When an O atom (bonded to 1 In, 1 Ga and 2 Zn; 2.72 Å from the defect) at an O vacancy (charge 0; the missing O was bonded to 1 In and 3 Zn; nearest metals In at 1.6 Å, Zn at 1.8 Å, Zn at 2.2 Å, Zn at 2.6 Å and In at 3.2 Å) in am-InGaZnO4 is calculated with DFT-r2SCAN (remark: not checked against measurements; a learned potential made the glass; with the core hole its sign may differ), the initial-state O 1s binding-energy shift (relative to its element's mean in the defect-free film) is 0.05 eV and the initial-state O 1s binding-energy shift (relative to the same atom without the defect) is 0.11 eV.